First-principles data

DFT-PBEsol run on InP (space group F-43m), ordered alloy with Sn on 1 of 8 In sites, neutral In7SnP8 cell of symmetry F-43m, in shear on (111) along [11-2], other stresses relaxed finished: τ_true at shear strain γ = 21% = 2.22 GPa, τ_true at shear strain γ = 24.5% = 2.46 GPa, τ_true at shear strain γ = 28% = 2.64 GPa, τ_true at shear strain γ = 31.5% = 2.71 GPa, τ_true at shear strain γ = 35% = 2.70 GPa, τ_true at shear strain γ = 38.5% = 2.66 GPa
PBEsol on HSE06 geometries run on wurtzite GaN, Ir(Ga) defect, charge 0, spin 1, about Cs symmetry, nucleus: Ga with 4 N at 1.94 to 1.96 Å, 3.22 Å from the atom with the most spin, mean of 2 alike finished: e²qQ/h for ⁶⁹Ga = 5.53 MHz, atomic spin population (Voronoi partitioning) = 0.011 electrons